| Formula | Case | Method | Remark | Result |
|---|---|---|---|---|
| aqueous-phase reaction of OH⁻ with SiF₃-Si(SiH₃)₃ (Si cluster model) that breaks the Si-Si bond | 3 additional explicit water molecules, 1 M etchant, associative mechanism | ωB97M-V/SMD//B3LYP-D4 | this method missed its lab check; no saddle was found, so a constrained structure stands in for it; in ωB97M-V/SMD it lies below a neighboring minimum, so is no barrier from that side | ΔG at 25 °C from the separated reactants to the first transition state (Si–O bond formation with hydrogen transfer) 32.6 kJ/mol |
| hydrolytic cleavage of the silicon–carbon bond in SiF₃-CH₂SiH₃ (a molecular model for SiC or SiCO) by H₃O⁺ in aqueous acid | 3 additional explicit water molecules, 1 M etchant, associative mechanism | DLPNO-CCSD(T)/CBS//B3LYP-D4 plus ωB97M-V/SMD solvation | this method missed its lab check; in ωB97M-V/SMD it lies below a neighboring minimum, so is no barrier from that side; the vibrations don't confirm a saddle; probably too high, as the hydronium must stay beside the bond | relative Gibbs energy of TS1 (Si-O formation, 25 °C, separated reactants taken as zero) 65.8 kJ/mol |
| the aqueous cleavage of the Ge-Si bond of Ge(GeH3)2(OH)-SiH3 (a cluster model of SiGe) by F⁻ | 3 further explicit waters, etchant at 1 mol/L, direct path with no adduct | PBE0-D3(BJ)/SMD//B3LYP-D4 | this method missed its lab check; no saddle was found, so a constrained structure stands in for it | Gibbs free energy of the first transition state (Ge-F bond formation and Ge-Si bond cleavage) relative to the separated reactants at 25 °C 140.6 kJ/mol |
| Ge–Ge scission by F⁻ in aqueous media (germanium modeled as the Ge(OH)₃–GeH₃ cluster) | 3 additional explicit water molecules, 1 M etchant, associative mechanism | LC-ωPBE-D3(BJ)/SMD//B3LYP-D4 | this method missed its lab check; in ωB97M-V/SMD it lies below a neighboring minimum, so is no barrier from that side | relative Gibbs energy of TS1 (Ge-F formation, 25 °C, separated reactants taken as zero) 42.1 kJ/mol |
| aqueous cleavage of the Si-O bond of Si(C3H7)(OH)2-OSiH3 (a cluster model of a low-k film or a silane's monolayer) by water | model with 3 extra explicit waters, reacting associatively in pure water | LC-ωPBE-D3(BJ)/SMD//B3LYP-D4 | this method missed its lab check; in ωB97M-V/SMD it lies below a neighboring minimum, so is no barrier from that side | Gibbs free energy of the first transition state (Si-O bond formation and 2 H transfers) relative to the separated reactants at 25 °C 103.5 kJ/mol |
| aqueous cleavage of the Si-O bond of Si(CH3)3-OSiH3 (a cluster model of a low-k organosilicate) by H2O2 (keeping its O-O bond) | 3 additional explicit water molecules, 1 M etchant, associative mechanism | ωB97M-V/C-PCM//B3LYP-D4 | this method missed its lab check; in ωB97M-V/SMD it lies below a neighboring minimum, so is no barrier from that side | Gibbs free energy of the first transition state (Si-O bond formation and 2 H transfers) relative to the separated reactants at 25 °C 147.7 kJ/mol; Gibbs free energy of TS2 (Si–O bond cleavage with 2 H transfers) relative to the separated reactants at 25 °C 145.9 kJ/mol |
| Si-O hydrolysis aided by H2NCH2CH2NH2 (aqueous, SiO₂ modeled as the cluster SiF₃-OSiH₃) | 3 additional explicit water molecules, 1 M etchant, associative mechanism | LC-ωPBE-D3(BJ)/SMD//B3LYP-D4 | this method missed its lab check; no saddle was found, so a constrained structure stands in for it; in ωB97M-V/SMD it lies below a neighboring minimum, so is no barrier from that side | ΔG at 25 °C from the separated reactants to the first transition state (Si–O bond formation with hydrogen transfer) 30.2 kJ/mol |
| aqueous GeCl₃-OGeH₃ + HF₂⁻ reaction (Ge–O cleavage, GeO₂ cluster model) | 3 additional explicit water molecules, 1 M etchant, associative mechanism | ωB97M-V/C-PCM//B3LYP-D4 | this method missed its lab check; no saddle was found, so a constrained structure stands in for it | relative Gibbs energy of TS1 (Ge-F formation, 25 °C, separated reactants taken as zero) 50.0 kJ/mol |
| the aqueous oxidation of the Si-Si bond of Si(SiH3)2F-SiH3 (a cluster model of silicon) by H2O2 | 3 further explicit waters, etchant at 1 mol/L, multistep oxidation | PBE0-D3(BJ)/SMD//B3LYP-D4 | this method missed its lab check; in ωB97M-V/SMD it lies below a neighboring minimum, so is no barrier from that side | ΔG at 25 °C from the separated reactants to the first transition state (Si–O bond formation with hydrogen transfer) 43.8 kJ/mol |
| Ge–O bond cleavage in GeF₃-OSiH₃ (a cluster model of SiGe oxide) by aqueous OH⁻ | 3 additional explicit water molecules, 1 M etchant, associative mechanism | ωB97M-V/SMD//B3LYP-D4 | this method missed its lab check; no saddle was found, so a constrained structure stands in for it; in ωB97M-V/SMD it lies below a neighboring minimum, so is no barrier from that side | ΔG at 25 °C from the separated reactants to the first transition state (Ge–O bond formation with hydrogen transfer) 34.7 kJ/mol |
| the aqueous cleavage of the Si-O bond of Si(OPO(OH)2)(OSiH3)2-OSiH3 (a cluster model of SiO2) by H3PO4 | 3 further explicit waters, etchant at 1 mol/L, associative path | LC-ωPBE-D3(BJ)/SMD//B3LYP-D4 | this method missed its lab check; in ωB97M-V/SMD it lies below a neighboring minimum, so is no barrier from that side | ΔG at 25 °C from the separated reactants to the first transition state (Si–O bond formation with hydrogen transfer) 9.5 kJ/mol; ΔG(separated reactants → TS2) at 25 °C (H transfer) 24.1 kJ/mol |
| cleavage of the Si–O bond by H₃PO₄ in water for the SiF₃-OGe(OH)₃ cluster model of oxidized SiGe | 3 additional explicit water molecules, 1 M etchant, associative mechanism | ωB97M-V/SMD//B3LYP-D4 | this method missed its lab check; in ωB97M-V/SMD it lies below a neighboring minimum, so is no barrier from that side | relative Gibbs energy of TS1 (Si-O formation, 25 °C, separated reactants taken as zero) 13.5 kJ/mol; TS4 Gibbs energy ΔG referenced to the separate reactants at 25 °C (transfer of hydrogen) 26.0 kJ/mol |
| In-As bond breaking by HF(aq) in InAs modeled as an In(OH)₂(H₂O)-AsH₂ cluster | plus 3 explicit H2O, etchant conc. 1 M, route beginning with attachment of the incoming group to the metal | r²SCAN-D4/SMD//B3LYP-D4 | this method missed its lab check; no saddle was found, so a constrained structure stands in for it; includes the metal's uptake of water; the metal may hold too few waters | relative Gibbs energy of TS1 (In-F formation, 25 °C, separated reactants taken as zero) 9.1 kJ/mol |
| Si–Cl bond-breaking reaction between the F⁻ anion and SiH₃-Cl with water as solvent | 3 additional explicit water molecules, 1 M etchant, associative mechanism | r²SCAN-D4/SMD//B3LYP-D4 | this method missed its lab check; no saddle was found, so a constrained structure stands in for it; in ωB97M-V/SMD it lies below a neighboring minimum, so is no barrier from that side | relative Gibbs energy of TS1 (Si-F formation, 25 °C, separated reactants taken as zero) 27.3 kJ/mol |
| aqueous Ge–N bond cleavage by HF and H₃O⁺ in the Ge(OH)₃-NH₂ cluster model of an oxidized germanium nitride surface | 1 M pre-complexed etchant, +3 explicit H2O, associative route | ωB97M-V/SMD//B3LYP-D4 | this method missed its lab check; in ωB97M-V/SMD it lies below a neighboring minimum, so is no barrier from that side | ΔG at 25 °C from the separated reactants to the first transition state (Ge–F bond formation with hydrogen transfer) -16.3 kJ/mol |
| reaction of the F⁻ anion with Si(OSiH₃)F₂–OSiH₃ (model compound for SiO₂) that cleaves the Si–O linkage in water | 3 additional explicit water molecules, 1 M etchant, associative mechanism | ωB97M-V/SMD//B3LYP-D4 | this method missed its lab check; in ωB97M-V/SMD it lies below a neighboring minimum, so is no barrier from that side | relative Gibbs energy of TS1 (Si-F formation, 25 °C, separated reactants taken as zero) 14.6 kJ/mol |